Computed values

| compound | symmetry | functional | result |
|---|---|---|---|
| CaCuAs2 | Cmcm | DFT (r2SCAN) | minimum copper–arsenic bond distance d_min 2.38 Å; minimum calcium–arsenic bond distance d_min 3.08 Å |
| Sc₄IrPt₃ | Pmmm, No. 47 | DFT (r2SCAN) | minimum scandium–iridium bond distance d_min 2.80 Å; minimum scandium–platinum bond distance d_min 2.81 Å |
| Pd₃PtAl₃Ge | R3, No. 146 | DFT (r2SCAN) | minimum palladium–germanium bond distance d_min 2.57 Å; minimum platinum–germanium bond distance d_min 2.57 Å; minimum palladium–aluminum bond distance d_min 2.59 Å |
| AuBi2 | P-3m1 | r²SCAN+rVV10 | minimum gold–bismuth bond distance d_min 2.86 Å |
| V₂Fe₃Pt₃ | Pmmm, No. 47 | DFT (r2SCAN) | minimum iron–platinum bond distance d_min 2.63 Å; minimum vanadium–iron bond distance d_min 2.63 Å |
| HfPdPtAu | I-4m2 | DFT (r2SCAN) | minimum hafnium–palladium bond distance d_min 2.86 Å; minimum hafnium–platinum bond distance d_min 2.86 Å; minimum palladium–gold bond distance d_min 2.86 Å |
| Mg2HfTi | R3m | DFT (r2SCAN) | minimum hafnium–titanium bond distance d_min 2.90 Å; minimum magnesium–titanium bond distance d_min 3.08 Å; Mg–Mg nearest-neighbor distance 3.12 Å |
| FeCu | Cmme, No. 67 | DFT (r2SCAN) | Cu–Cu nearest-neighbor distance 2.48 Å; Fe–Fe nearest-neighbor distance 2.48 Å |
| Tl₂CdMoF₆ | Fm3̄m, No. 225 | r²SCAN+U | minimum molybdenum–fluorine bond distance d_min 2.08 Å; minimum cadmium–fluorine bond distance d_min 2.35 Å; minimum thallium–fluorine bond distance d_min 3.13 Å |
| Ga₂AmSe₄ | Cccm, No. 66 | r²SCAN+rVV10 | minimum gallium–selenium bond distance d_min 2.40 Å; minimum americium–selenium bond distance d_min 3.16 Å |
| Cs₃Pa₂UAs₆ | C2/m, No. 12 | r²SCAN+rVV10 | minimum uranium–arsenic bond distance d_min 2.84 Å; minimum protactinium–arsenic bond distance d_min 2.85 Å; minimum cesium–arsenic bond distance d_min 3.67 Å |
| CsSe2 | C2/c | r²SCAN+rVV10 | Se–Se nearest-neighbor distance 2.40 Å; minimum cesium–selenium bond distance d_min 3.71 Å |
| Pt₆Cu₅Sn | Cmmm, No. 65 | DFT (r2SCAN) | minimum platinum–copper bond distance d_min 2.62 Å; minimum platinum–tin bond distance d_min 2.71 Å |
| antiperovskite Mn₃PdN | Pm3̄m, No. 221 | DFT (r2SCAN) | minimum manganese–nitrogen bond distance d_min 1.99 Å; minimum manganese–palladium bond distance d_min 2.81 Å |
| K₂SrFeO₄ | I4̄, No. 82 | r²SCAN+U | minimum iron–oxygen bond distance d_min 1.80 Å; minimum strontium–oxygen bond distance d_min 2.40 Å; minimum potassium–oxygen bond distance d_min 2.63 Å |
| SrCrCoP₂ | I4̄m2, No. 119 | DFT (r2SCAN) | minimum cobalt–phosphorus bond distance d_min 2.28 Å; minimum chromium–phosphorus bond distance d_min 2.28 Å; minimum strontium–phosphorus bond distance d_min 3.25 Å |
| Ba5Ca6 | Immm | DFT (r2SCAN) | Ca–Ca nearest-neighbor distance 3.69 Å; minimum barium–calcium bond distance d_min 3.84 Å; Ba–Ba nearest-neighbor distance 4.16 Å |
| La2NiRhGe4 | Amm2 | DFT (r2SCAN) | minimum nickel–germanium bond distance d_min 2.34 Å; minimum rhodium–germanium bond distance d_min 2.43 Å; minimum lanthanum–germanium bond distance d_min 3.17 Å |
| SrCaBr₄ | P2/m, No. 10 | r²SCAN+rVV10 | minimum calcium–bromine bond distance d_min 2.89 Å; minimum strontium–bromine bond distance d_min 3.03 Å |
| Ti3C2S | P63/mmc | DFT (r2SCAN) | minimum titanium–carbon bond distance d_min 2.11 Å; minimum titanium–sulfur bond distance d_min 2.51 Å |
| La₄Pt₅Au₂ | P2/m, No. 10 | DFT (r2SCAN) | minimum platinum–gold bond distance d_min 2.73 Å; Pt–Pt nearest-neighbor distance 2.74 Å; minimum lanthanum–platinum bond distance d_min 2.93 Å |
| MgRh₅Zn₄ | P4/mmm, No. 123 | DFT (r2SCAN) | minimum rhodium–zinc bond distance d_min 2.58 Å; minimum magnesium–rhodium bond distance d_min 2.67 Å |
| NaPmIn₂I₆ | R3, No. 146 | r²SCAN+rVV10 | minimum promethium–iodine bond distance d_min 3.07 Å; minimum sodium–iodine bond distance d_min 3.12 Å; minimum indium–iodine bond distance d_min 3.46 Å |
| Ba₃NiSn₂O₉ | P3̄m1, No. 164 | r²SCAN+U | minimum nickel–oxygen bond distance d_min 1.99 Å; minimum tin–oxygen bond distance d_min 2.05 Å; minimum barium–oxygen bond distance d_min 2.83 Å |
| BaVSe₃ | Cmc2₁, No. 36 | r²SCAN+rVV10 | minimum vanadium–selenium bond distance d_min 2.28 Å; minimum barium–selenium bond distance d_min 3.43 Å |
| Ca₃Y₃MgSe₈ | R3̄m, No. 166 | r²SCAN+rVV10 | minimum magnesium–selenium bond distance d_min 2.79 Å; minimum yttrium–selenium bond distance d_min 2.86 Å; minimum calcium–selenium bond distance d_min 2.91 Å |
| Sr10Cu5W4MoO30 | I4/m | r²SCAN+U | minimum molybdenum–oxygen bond distance d_min 1.91 Å; minimum tungsten–oxygen bond distance d_min 1.92 Å; minimum copper–oxygen bond distance d_min 1.97 Å; minimum strontium–oxygen bond distance d_min 2.63 Å |
| K2B2Se3O10 | Pnma | DFT (r2SCAN) | minimum boron–oxygen bond distance d_min 1.42 Å; minimum selenium–oxygen bond distance d_min 1.64 Å; minimum potassium–oxygen bond distance d_min 2.67 Å |
| Li₅Zr₃S₈ | R3̄m, No. 166 | DFT (r2SCAN) | minimum zirconium–sulfur bond distance d_min 2.57 Å; minimum lithium–sulfur bond distance d_min 2.61 Å |
| SrZnF4 | I4/mcm | DFT (r2SCAN) | minimum zinc–fluorine bond distance d_min 1.95 Å; minimum strontium–fluorine bond distance d_min 2.48 Å |
| TaNbZn₄ | F4̄3m, No. 216 | DFT (r2SCAN) | Zn–Zn nearest-neighbor distance 2.49 Å; minimum niobium–zinc bond distance d_min 2.92 Å; minimum tantalum–zinc bond distance d_min 2.92 Å |
| CuRh3O6 | Cmmm | DFT (r2SCAN) | minimum rhodium–oxygen bond distance d_min 1.89 Å; minimum copper–oxygen bond distance d_min 2.05 Å |